Computed values

Calculations on KCd2Zn2P3 (R-3m) with DFT (r2SCAN) yield a calculated electronic band gap of 0.81 eV. Calculations on InSiSe3 (No. 148) with rev-vdW-DF2 yield a magnetic moment per atom of 0.00 μB/atom. With DFT (r2SCAN), we obtain for Sc5Te4 (No. 87) (without spin polarization) a bulk modulus K of 46 GPa. Calculations on Ba2Cu2O3 (No. 12) with DFT (r2SCAN) yield a modulus of rigidity (G) of 18 GPa and an E of 48 GPa. Calculations on TaPd5 (No. 65) with DFT (r2SCAN) yield an E_f of -0.40 eV per atom. With r2SCAN+rVV10, we obtain for CaFe2O4-type strontium yttrium oxide(001) surface a CBM depth below vacuum (semi-local functional) of 1.44 eV and a semilocal IP of 5.69 eV. With DFT (r2SCAN), we obtain for CaIrSi3 (No. 107) a cell volume per atom of 17.3 Å³/atom. With DFT (r2SCAN), we obtain for Mn3Ru(010) surface (No. 63) a work function of 4.36 eV. Calculations on the (111) surface of Zr2Al3 (Fdd2) with r2SCAN+rVV10 yield a surface energy of 2.12 J/m2. Calculations on the neutral V_Rh defect in CaRh3Ge2 (No. 191) with r2SCAN with the RPA's correction yield a Rh vacancy formation energy with RPA correction of 1.70 eV. With derived from HSE06, and from the study of self-trapping (r2SCAN, with the carrier's self-interaction removed), with any spin-orbit correction, we obtain for Na3CuI4 (Pmn21) a calculated conduction band minimum relative to the small hole polaron level, with any spin-orbit correction to Eg of 2.86 eV. Calculations on K2GeF6 (P63mc) with TASK yield a calculated electronic band gap of 9.20 eV. Calculations on Sr3Sb2Te2S4 (No. 166) with r2SCAN+rVV10 yield a calculated electronic band gap of 1.02 eV. Calculations on Pr3Ni (No. 62) (species: O2) with DFT (r2SCAN) yield an energy liberated on incorporation of O2 of 11.78 eV per molecule and a first-step O2 uptake by mass of 2.5 %. Calculations on SnSe3 (P21/m) with r2SCAN+rVV10 yield a sliding barrier ΔE_slide of 29.04 meV/Å^2 and an interlayer slip barrier (harder-to-shear interface if there are two) of 29.04 meV/Å^2. Calculations on Mn2O(BO3) (P21/c) with r2SCAN+U yield a formation energy of a surface O vacancy of 2.89 eV.